According to SCAN, Pt2AuAg (space group P2/m) (+1.5% biaxial strain in the (001) plane) has an electronic DOS in a window of about ±0.2 eV centered on the Fermi energy of 0.517 states/eV per atom.
According to GGA-PBE, Ti3P2Te3 (space group P-62m) (on the lattice of Ti3P2Se3) has an electronic DOS in a window of about ±0.2 eV centered on the Fermi energy of 0.567 states/eV per atom.
According to GGA-PBE, Ti<sub>3</sub>ZrN<sub>4</sub> (space group R-3m) ((0001)-plane biaxial strain: +1.6%, cell clamped out of plane) has an electronic DOS in a window of about ±0.2 eV centered on the Fermi energy of 0.411 states/eV per atom.
At the r²SCAN level, hexagonal close-packed Lu ((0001)-plane biaxial strain: +3%, cell clamped out of plane) shows an electronic DOS in a window of about ±0.2 eV centered on the Fermi energy of 1.723 states/eV per atom, an average Fermi velocity of 2.900 10⁵ m/s, an energy difference ΔE with respect to the unstrained lattice of 16.04 meV per atom and a half-trace of the in-plane stress tensor (compression negative) of 3.224 GPa.
At the WC level, TaNbTi<sub>2</sub>Si<sub>4</sub> (space group Pmmm) ((010)-plane biaxial strain: +1.6%, cell clamped out of plane) shows an electronic DOS in a window of about ±0.2 eV centered on the Fermi energy of 0.560 states/eV per atom.
According to GGA-PBEsol, RuTiSr<sub>2</sub>O<sub>6</sub> (space group P4/mmm) (under an applied pressure of 4 GPa) has an electronic DOS in a window of about ±0.2 eV centered on the Fermi energy of 0.354 states/eV per atom.
At the rev-vdW-DF2 level, Sc<sub>4</sub>SeTe<sub>5</sub> (space group Cm) (under an applied pressure of 4 GPa) shows an electronic DOS in a window of about ±0.2 eV centered on the Fermi energy of 0.090 states/eV per atom.
According to PBE+SOC, TiNbGe2 (space group Cmmm) (at 10 GPa) has an electronic DOS in a window of about ±0.2 eV centered on the Fermi energy of 0.488 states/eV per atom and an average Fermi velocity of 4.344 10⁵ m/s.